DFT results

- SF6 on fluorinated m-HfO2(001) (7.6 bridging F/nm²), not dissociated, surface concentration 0.95E14 cm-2: RPBE-D3//r²SCAN+rVV10 (remark: not checked against measurements; one of several forms of this termination; the surface is metastable, as it has a lower form) E_slab+ads − E_slab − E_ads,free -0.17 eV
- aniline adsorbed on β-Si3N4(0001) with 6.0 F and 6.0 NH per nm², not dissociated, surface concentration 0.67E14 cm-2: HSE06-D3//r²SCAN+rVV10 (remark: not checked against measurements) E_slab+ads − E_slab − E_ads,free -0.70 eV
- RuO4 adsorbed on the amorphous InGaZnO4 surface carrying 6.9 OH per square nanometre, not dissociated, surface concentration 0.86E14 cm-2: rev-vdW-DF2//r²SCAN+rVV10 (remark: not checked against measurements; one small patch, and a learned potential made the glass; the surface is metastable, as it has a lower form) E_slab+ads − E_slab − E_ads,free -0.64 eV
- C2H4 on an isolated monolayer of MoS2, not dissociated, surface concentration 0.72E14 cm-2: r²SCAN+rVV10 (remark: not checked against measurements) E_slab+ads − E_slab − E_ads,free -0.19 eV
- N2O/fluorinated rutile-TiO2(110) (F_t 5.2 nm⁻², F_br 5.2 nm⁻²), not dissociated, surface concentration 0.87E14 cm-2: r²SCAN+rVV10 (remark: not checked against measurements; depends on the slab's thickness; the surface is metastable, as it has a lower form) E_slab+ads − E_slab − E_ads,free -0.23 eV
- MoO2Cl2(ads) on CH3-precovered Mo(110) with a CH3 areal density of 3.6 × 10^14 cm⁻², in-plane cell area 1.12 nm²: r²SCAN+rVV10//rev-vdW-DF2 (remark: the same calculation in rev-vdW-DF2 missed its lab check on clean surfaces) chemisorption or physisorption energy (negative if bound) -4.99 eV
- EtNH2 adsorbed on bare W(110), not dissociated, surface concentration 0.88E14 cm-2: vdW-DF2 (remark: the same calculation in r2SCAN+rVV10 missed its lab check) E_slab+ads − E_slab − E_ads,free -1.11 eV
- SiH4 adsorbed on fluorinated MgO(111), with 13.1 bridging F per nm², coverage 1.09 per nm², intact: ωB97M-V//r²SCAN+rVV10 (remark: not checked against measurements) E_slab+ads − E_slab − E_ads,free -0.18 eV
- cyclo[CH(SiCl3)CHCHCHCH]* on Co/Si-terminated CoSi2(110): r²SCAN+rVV10//rev-vdW-DF2 (remark: the same calculation in rev-vdW-DF2 missed its lab check) chemisorption or physisorption energy (negative if bound) -1.81 eV, ΔE_form (ref. HCl(g), SiH4(g), CH4(g), H2(g)) 2.27 eV
- Al(C2H5)F2 adsorbed on Al/Ir-terminated IrAl(110): r²SCAN+rVV10//rev-vdW-DF2 (remark: the same calculation in rev-vdW-DF2 missed its lab check) chemisorption or physisorption energy (negative if bound) -2.40 eV, E_form using solid Al and CH4, HF and H2 gases as references -3.52 eV
- F adatom on clean Pd(111), 0.95/nm² coverage: rev-vdW-DF2 (remark: the same calculation in r2SCAN+rVV10 missed its lab check) E_slab+ads − E_slab − E_ads,free -3.37 eV, adsorption energy per half F2 molecule consumed, free F2 as reference -2.18 eV
- SiH3CH2CHCH2 adspecies on the Si termination of NiSi2(111): RPBE//rev-vdW-DF2 (remark: the same calculation in rev-vdW-DF2 missed its lab check) chemisorption or physisorption energy (negative if bound) -0.25 eV, formation energy referenced to gas-phase CH4, SiH4 and H2 3.12 eV
- Ir(acac)3* on Ir(111) with 11.2 Al* per nm², 1.61 nm² cell, acac: acetylacetonate: rev-vdW-DF2 (remark: this method missed its lab check on clean surfaces; the search may have missed a lower arrangement of the layer) chemisorption or physisorption energy (negative if bound) -0.60 eV
- SF6 on F-terminated monoclinic ZrO2(-111), 18.0 F per nm², not dissociated, surface concentration 0.75E14 cm-2: RPBE-D3//r²SCAN+rVV10 (remark: not checked against measurements; the surface is metastable, as it has a lower form) E_slab+ads − E_slab − E_ads,free -0.13 eV
- TiCl4 adsorbed on hydroxylated rutile SnO2(110), with 4.7 terminal OH and 4.7 bridging OH per nm², not dissociated, surface concentration 0.78E14 cm-2: rev-vdW-DF2//r²SCAN+rVV10 (remark: not checked against measurements; depends on the slab's thickness) E_slab+ads − E_slab − E_ads,free -0.62 eV
- ZrCl4 adsorbed on GaN(0001) with OH on 3/4 of the top Ga atoms and H2O on the remaining 1/4, not dissociated, surface concentration 0.95E14 cm-2: ωB97M-V//r²SCAN+rVV10 (remark: not checked against measurements; partly dissociated, with a bond stretched by over 18%; the slab has an unscreened polarization field; the surface is metastable, as it has a lower form; at best metastable, as a reacted form is lower in r2SCAN+rVV10) E_slab+ads − E_slab − E_ads,free -2.00 eV